First-principles data

ScZn₂Ga in P4/mmm, #123 was studied in GGA-PBEsol, where its ρ_0λ averaged over transport directions equals 8.901 10⁻¹⁶ Ω m², its in-plane ρ_0 × λ (⊥ c) equals 9.181 10⁻¹⁶ Ω m², its product of resistivity and electron mean free path along the c direction equals 8.390 10⁻¹⁶ Ω m², its Hill-averaged Poisson ratio equals 0.261, its polycrystalline longitudinal elastic wave velocity v_l equals 4.968 km s⁻¹ and its v_t (polycrystal) equals 2.828 km s⁻¹. Within r²SCAN, Ba2ZnCd in P4/mmm (remark: doubtful) is found to have a ρ_0λ averaged over transport directions of 15.69 10⁻¹⁶ Ω m². BaPt2Ni in R-3m was studied in GGA-PBEsol, where its ρ_0λ averaged over transport directions equals 12.05 10⁻¹⁶ Ω m², its in-plane ρ_0 × λ (⊥ c) equals 8.274 10⁻¹⁶ Ω m², its product of resistivity and electron mean free path along the c direction equals 139.0 10⁻¹⁶ Ω m² and its Hill-averaged Poisson ratio equals 0.314. La₂PTe in P4/mmm, #123 was studied in GGA-PBEsol, where its ρ_0λ averaged over transport directions equals 20.67 10⁻¹⁶ Ω m², its in-plane ρ_0 × λ (⊥ c) equals 20.33 10⁻¹⁶ Ω m², its product of resistivity and electron mean free path along the c direction equals 21.39 10⁻¹⁶ Ω m², its Hill-averaged Poisson ratio equals 0.272, its polycrystalline longitudinal elastic wave velocity v_l equals 4.468 km s⁻¹ and its v_t (polycrystal) equals 2.502 km s⁻¹. Within GGA-PBEsol, LaScPS in R3m, #160 is found to have a ρ_0λ averaged over transport directions of 16.49 10⁻¹⁶ Ω m², an in-plane ρ_0 × λ (⊥ c) of 17.31 10⁻¹⁶ Ω m², a product of resistivity and electron mean free path along the c direction of 15.06 10⁻¹⁶ Ω m², a Hill-averaged Poisson ratio of 0.258, a polycrystalline longitudinal elastic wave velocity v_l of 5.811 km s⁻¹ and a v_t (polycrystal) of 3.321 km s⁻¹. Within GGA-PBEsol, LaAuZn₂ in R3m, #160 is found to have a ρ_0λ averaged over transport directions of 13.07 10⁻¹⁶ Ω m², an in-plane ρ_0 × λ (⊥ c) of 10.89 10⁻¹⁶ Ω m², a product of resistivity and electron mean free path along the c direction of 21.72 10⁻¹⁶ Ω m², a Hill-averaged Poisson ratio of 0.373, a polycrystalline longitudinal elastic wave velocity v_l of 3.359 km s⁻¹ and a v_t (polycrystal) of 1.513 km s⁻¹. RhZn₂In in I4̄m2, #119 was studied in GGA-PBEsol, where its ρ_0λ averaged over transport directions equals 13.61 10⁻¹⁶ Ω m², its in-plane ρ_0 × λ (⊥ c) equals 11.94 10⁻¹⁶ Ω m², its product of resistivity and electron mean free path along the c direction equals 18.90 10⁻¹⁶ Ω m² and its Hill-averaged Poisson ratio equals 0.329. IrGe in R3̄m, #166 was studied in GGA-PBEsol, where its ρ_0λ averaged over transport directions equals 9.830 10⁻¹⁶ Ω m², its in-plane ρ_0 × λ (⊥ c) equals 7.794 10⁻¹⁶ Ω m², its product of resistivity and electron mean free path along the c direction equals 20.58 10⁻¹⁶ Ω m², its Hill-averaged Poisson ratio equals 0.430, its polycrystalline longitudinal elastic wave velocity v_l equals 4.124 km s⁻¹ and its v_t (polycrystal) equals 1.443 km s⁻¹. Within GGA-PBEsol, Hf₃Cu in P4/mmm, #123 is found to have a ρ_0λ averaged over transport directions of 15.35 10⁻¹⁶ Ω m², an in-plane ρ_0 × λ (⊥ c) of 13.46 10⁻¹⁶ Ω m², a product of resistivity and electron mean free path along the c direction of 21.34 10⁻¹⁶ Ω m², a Hill-averaged Poisson ratio of 0.310, a polycrystalline longitudinal elastic wave velocity v_l of 3.855 km s⁻¹ and a v_t (polycrystal) of 2.021 km s⁻¹. ZrPd₃ in I4/mmm, #139 was studied in GGA-PBEsol, where its ρ_0λ averaged over transport directions equals 16.19 10⁻¹⁶ Ω m², its in-plane ρ_0 × λ (⊥ c) equals 16.07 10⁻¹⁶ Ω m², its product of resistivity and electron mean free path along the c direction equals 16.43 10⁻¹⁶ Ω m², its Hill-averaged Poisson ratio equals 0.319, its polycrystalline longitudinal elastic wave velocity v_l equals 5.239 km s⁻¹ and its v_t (polycrystal) equals 2.701 km s⁻¹. Within GGA-PBEsol, TaRhNi₂ in P4/mmm, #123 is found to have a ρ_0λ averaged over transport directions of 36.11 10⁻¹⁶ Ω m², an in-plane ρ_0 × λ (⊥ c) of 35.66 10⁻¹⁶ Ω m², a product of resistivity and electron mean free path along the c direction of 37.05 10⁻¹⁶ Ω m², a Hill-averaged Poisson ratio of 0.289, a polycrystalline longitudinal elastic wave velocity v_l of 5.732 km s⁻¹ and a v_t (polycrystal) of 3.125 km s⁻¹. CaPdAlGe in R3m, #160 was studied in GGA-PBEsol, where its ρ_0λ averaged over transport directions equals 13.21 10⁻¹⁶ Ω m², its in-plane ρ_0 × λ (⊥ c) equals 12.29 10⁻¹⁶ Ω m², its product of resistivity and electron mean free path along the c direction equals 15.53 10⁻¹⁶ Ω m², its Hill-averaged Poisson ratio equals 0.283, its polycrystalline longitudinal elastic wave velocity v_l equals 4.803 km s⁻¹ and its v_t (polycrystal) equals 2.642 km s⁻¹.